Simulation summary

At the rev-vdW-DF2//r2SCAN+rVV10 level, the reaction AlEt3 → AlEt2* + Et* (AlEt3 = triethylaluminium) at a full inhibitor layer of aniline (bound by aniline → C6H6N* + ½ H2; 2.0 per nm²), less one molecule per cell, on bare W(110) (1.48 nm² cell) (remark: not checked against measurements) shows a reaction energy before product desorption, relative to the separated reactants of -2.74 eV.
At the r2SCAN+rVV10 level, the reaction Hf-O + HF → Hf-F + H-O of one molecule with one Hf-O bond in amorphous HfAl2O5 (at one 2.01 Å bond picked for a low transition state, with the attacked Hf bonded to 6 O, and the leaving O to 2 Al and 1 Hf at angles of 107° and 136° to the bond) (remark: this method missed its lab check on reaction energies; a learned potential made the glass; other bonds change too; the search is unsure in glasses with a metal; the molecule falls apart with no barrier; the attacked bond doesn't fully break) shows a ΔE$_{r}$ with respect to the isolated gas molecule and the empty glass host (exothermic if < 0) of -0.24 eV.
According to HSE06-D3(BJ)//r2SCAN+rVV10, the reaction O-H* + MoOF4 → O-MoOF3* + HF on hydroxylated monoclinic ZrO2(-111), with 4.5 bridging OH per nm² (1.33 nm² cell) (remark: not checked against measurements) has a reaction energy before product desorption, relative to the separated reactants of -3.34 eV.
According to r2SCAN+rVV10//rev-vdW-DF2, the dissociation of adsorbed H$_{2}$O into adsorbed OH and H on O-precovered Ru(0001) (11.8 O atoms per nm²) (surface cell area 1.02 nm²) (remark: not checked against measurements; the layer rearranges into a higher form than its reference, and a lower one may exist) has a reaction energy at infinite separation of the adsorbed species of 0.59 eV.
According to r2SCAN on r2SCAN+rVV10 geometries, the reaction Si-CH3 + NH3 → Si-NH2 + CH4 of one molecule with one Si-CH3 bond in amorphous porous organosilicate (SiCOH) with a 2:3 molar ratio of methyl groups to silicon (Si$_{27}$C$_{18}$O$_{45}$H$_{54}$ structural model) (lowest obtained in a survey of bonds of the same type) (remark: the same calculation in r2SCAN+rVV10 missed its lab check on reaction energies; the glass is a bond-switching model) has a ΔE$_{rxn}$ (vs. free molecule + empty glass, by-product removed to the gas phase, negative = favourable) of -0.81 eV.
At the r2SCAN+rVV10//rev-vdW-DF2 level, the reaction SiCl2I2* → SiClI2* + Cl* on Si-terminated C54-TiSi2(111) (remark: not checked against measurements) shows a reaction energy at infinite separation of the adsorbed species of -0.82 eV.
According to r2SCAN+rVV10, the reaction O-H* + Ru(EtCp)(dmpd) → O-Ru(EtCp)* + Hdmpd (Ru(EtCp)(dmpd) = (2,4-dimethylpentadienyl)(ethylcyclopentadienyl)ruthenium) at a full inhibitor layer of butylphosphonic acid (bound by BuPO3H2 + OH* → PC4H10O3* + H2O; 0.7 per nm²) on methyl-terminated amorphous SiO$_{2}$ with residual OH (2.8 Si-CH$_{3}$ and 1.4 OH per nm²), a model of SiOCH (1.45 nm² supercell) (remark: not checked against measurements; one patch of a glass that a learned potential made; the slab may have a lower form) has a reaction energy before product desorption, relative to the separated reactants of 0.41 eV and a reaction energy between isolated reactants and isolated products of 1.71 eV.
At the rev-vdW-DF2 level, the formation of 2 SiH$_{3}$* from adsorbed Si$_{2}$H$_{6}$ on the Si-terminated (011) facet of IrSi (axis lengths c > a > b) (remark: not checked against measurements) shows a reaction energy at infinite separation of the adsorbed species of -2.52 eV.
According to r2SCAN+rVV10//rev-vdW-DF2, the reaction SiF2* → SiF* + F* on Si-terminated MnP-type RhSi(011) (axes b < a < c) (remark: not checked against measurements) has a reaction energy at infinite separation of the adsorbed species of 0.19 eV.
At the r2SCAN+rVV10//rev-vdW-DF2 level, the reaction Al(C2H5)(EtCp)* → Al(C2H5)* + (EtCp)* on Al/Co-terminated CoAl(110) (remark: this method puts whole depositions too far uphill; the program warned about an electronic state; the slab's lower magnetic state isn't used) shows a reaction energy at infinite separation of the adsorbed species of 0.23 eV.
According to HSE06-D3(BJ)//r2SCAN+rVV10, the reaction C2H2(g) → C2H2* (addition to dangling bonds; one C atom bonds to each site) at neighbouring atoms of two dimers in one row (bare Si and bare Si) on clean Si(001)-(2×1) surface (2.36 nm² surface cell) (remark: not checked against measurements; a state with two lone dangling bonds may have a lower, spin-polarized form; other bonds change too) has a reaction energy relative to the separated reactants of -2.92 eV.
At the r2SCAN+rVV10//rev-vdW-DF2 level, the decomposition of surface-bound SiCl$_{3}$OH to surface-bound SiCl$_{3}$ and OH on silicon-terminated tetragonal MoSi$_{2}$(112) (remark: not checked against measurements) shows a reaction energy at infinite separation of the adsorbed species of -1.08 eV.
At the RPBE//rev-vdW-DF2 level, the surface reaction cyclo[CH(O)CH$_{2}$CH$_{2}$CHCHCH$_{2}$CH$_{2}$CH](ads) → cyclo[CCH$_{2}$CH$_{2}$CH(O)CHCH$_{2}$CH$_{2}$CH](ads) + H(ads) on Rh(111) (remark: not checked against measurements) shows a reaction energy at infinite separation of the adsorbed species of -0.24 eV.
According to rev-vdW-DF2 on r2SCAN+rVV10 geometries, the reaction Si-O + H2 → Si-H + H-O of one molecule with one Si-O bond in vitreous HfSiO$_{4}$ (single site chosen for a low-energy product: bond length 1.6 Å, Si under attack with 4 O neighbors, departing O with 2 Si neighbors and a bond angle of 130°) (remark: the same calculation in r2SCAN+rVV10 missed its lab check on reaction energies; a learned potential made the glass; the search is unsure in glasses with a metal; the attacked bond doesn't fully break) has a ΔE$_{r}$ with respect to the isolated gas molecule and the empty glass host (exothermic if < 0) of 0.26 eV.
At the rev-vdW-DF2 level, the reaction cyclo[C(CH2CH3)(SiCl3)CHCHCHCH]* → cyclo[C(CH2CH3)(SiCl2)CHCHCHCH]* + Cl* on Ru/Si-terminated CsCl-type RuSi(110) (remark: not checked against measurements) shows a reaction energy at infinite separation of the adsorbed species of -1.12 eV.
According to r2SCAN+rVV10//rev-vdW-DF2, the reaction SiCl* + H* → HCl* + Si* on Si-terminated PtSi(011) (axes b < a < c) (remark: not checked against measurements) has a reaction energy at infinite separation of the adsorbed species of 1.82 eV.
At the optB88-vdW//rev-vdW-DF2 level, the loss of one Cl atom from adsorbed SiHCl to the Ni(111) surface, leaving SiH* and Cl* (remark: not checked against measurements) shows a reaction energy at infinite separation of the adsorbed species of -0.45 eV.
At the optB88-vdW//rev-vdW-DF2 level, scission of surface-bound AlH$_{2}$(CH$_{3}$) into surface-bound AlH$_{2}$ and CH$_{3}$ on the Al/Sc termination of Al$_{3}$Sc(111) (remark: this method puts whole depositions too far uphill) shows a reaction energy at infinite separation of the adsorbed species of 0.18 eV.
At the rev-vdW-DF2 level, the reaction ZrCp2* → Zr(cyclo[CCHCHCHCH])(Cp)* + H* on Si-terminated ZrSi2(021) (axes c < a < b) (remark: this method puts whole depositions too far uphill) shows a reaction energy at infinite separation of the adsorbed species of -1.19 eV.
According to rev-vdW-DF2, the reaction of Ti(N(CH$_{3}$)$_{2}$)2Cl$_{2}$* with AlI$_{3}$* to form Ti(N(CH$_{3}$)$_{2}$)2Cl* and AlClI$_{3}$* on Al-terminated Al$_{3}$Ti(110) (remark: this method puts whole depositions too far uphill; a bond is so stretched that an adsorbate may be little more than its pieces) has a reaction energy at infinite separation of the adsorbed species of 0.76 eV.
According to HSE06-D3(BJ)//r2SCAN+rVV10, the reaction CH3* + H* → CH2* + H2(g) (elimination from an adsorbed fragment; the group's H leaves with the other site's H) at two neighbouring top atoms (C-CH3 and C-H) on 4H-SiC(000$\bar{1}$) with all other surface sites terminated by H (0.98 nm² supercell) (remark: not checked against measurements) has a reaction energy ΔE with the products at infinite separation of 4.21 eV, a reaction energy (to the adsorbed products, before desorption) of 4.12 eV and a desorption energy E$_{des}$ of the gaseous product of 0.09 eV.
At the rev-vdW-DF2 level, the reaction Mo(NH3)Cl3* → Mo(HCl)(NH2)Cl2* on Mo/N-terminated β-Mo2N(001) (remark: this method puts whole depositions too far uphill) shows a reaction energy at infinite separation of the adsorbed species of 1.27 eV.
According to optB88-vdW//rev-vdW-DF2, Mo(cyclo-CCHCHCHCHCH)(CO)3* → Mo(CO)3* + cyclo-CCHCHCHCHCH* on Mo(110) (remark: this method puts whole depositions too far uphill) has a reaction energy at infinite separation of the adsorbed species of -0.28 eV.
At the optB88-vdW//rev-vdW-DF2 level, the reaction Al(N(CH3)2)2(iPr-amd)* → Al(N(CH3)2)(iPr-amd)* + N(CH3)2* on Al-terminated θ-CuAl2(001) (iPr-amd: N,N'-diisopropylacetamidinate) (remark: this method puts whole depositions too far uphill) shows a reaction energy at infinite separation of the adsorbed species of -0.10 eV.